First-principles data

At the LDA level, aluminum nitride (AlN) in F-43m (under an applied pressure of 3 GPa) shows an average electron effective mass of 0.37 mₑ. At the rev-vdW-DF2 level, HfSeS in P-3m1 (remark: doubtful: the gap is so narrow that the bands may be inverted) shows an average electron effective mass of 0.49 mₑ. At the GGA-PBEsol level, NbCs3O8 in I-42m (fixed Rb3NbO8 cell) shows an average electron effective mass of 1.72 mₑ. According to r²SCAN, ZnCd6S2Se5 in R3m (-3.6% biaxial strain parallel to (0001)) has an average electron effective mass of 0.11 mₑ. According to GGA-PBEsol, Y2SrTe4 in P2/m has an average electron effective mass of 0.34 mₑ. According to r²SCAN, SO2 in Aea2 (at 2 GPa) has an average electron effective mass of 2.15 mₑ. According to LDA, CH4N2O in P21212 (at 0.5 GPa) (remark: doubtful) has an average electron effective mass of 3.78 mₑ. According to rVV10, BiSc2SbSe6 in Cm (+3% [001]/[010] shear strain) has an average electron effective mass of 0.41 mₑ. According to LDA, MgRb2Cl2Br2 in I4/mmm has an average electron effective mass of 0.35 mₑ. According to SCAN, AlInO3 in R3c (-1.5% biaxial strain parallel to (0001)) has an average electron effective mass of 0.32 mₑ. At the rVV10 level, C8H8O2Se2 in P-1 shows an average electron effective mass of 1.61 mₑ. At the HSE level, MgAg2SiTe4 in I-42m (-0.5% uniaxial strain along [110]) shows an average electron effective mass of 0.16 mₑ. According to r²SCAN, SnWO4 in Pnna (+4.5% [001]/[100] shear strain) has an average electron effective mass of 1.03 mₑ. At the LDA level, Ta3Pb4NaO12 in Im-3m shows an average electron effective mass of 0.26 mₑ. According to SOGGA, C10H10Cl6IN2P in C2/m has an average electron effective mass of 1.14 mₑ. According to LDA, GeSi4C5 in P3m1 has an average electron effective mass of 0.36 mₑ. At the HSE06+D3 level, C2N2Te2 in P2_12_12_1 (under an applied pressure of 2 GPa) shows an average electron effective mass of 1.40 mₑ. According to rVV10, C6H6F8O6 in C2/c (under an applied pressure of 3 GPa) has an average electron effective mass of 2.90 mₑ. According to r²SCAN, TaSn2Sc3Ca3O14 in P321 (under an applied pressure of 12 GPa) has an average electron effective mass of 0.60 mₑ. At the r²SCAN level, InAlBaPo4 in P422 shows an average electron effective mass of 0.17 mₑ. At the r2SCAN+D3(BJ) level, C20Br14N4 in P-1 (under an applied pressure of 3 GPa) shows an average electron effective mass of 1.49 mₑ. According to HSE06+D3(BJ), BaP2O4H4 in Ccce (-1% uniaxial strain along [001]) has an average electron effective mass of 0.71 mₑ. According to r2SCAN+D3(BJ), TeAsI in P3m1 (remark: doubtful: two programs disagree under rev-vdW-DF2) has an average electron effective mass of 0.87 mₑ. At the LDA level, RbBeSb in P63/mmc (remark: doubtful) shows an average electron effective mass of 0.35 mₑ.